Computed values

A neutral In vacancy (VIn) in trigonal InGa₃S₄ (P3m1) (32-atom cell) was studied in DFT-HSE06, where its calculated gap between filled and empty levels equals 0.000 eV and its largest spin moment on one atom equals 0.231 μB.

Within PW91, Ni (Fm-3m) is found to have a net magnetic moment of 0.6 μB per atom. When it is measured, the saturation moment per atom is 0.6 μB (bulk value).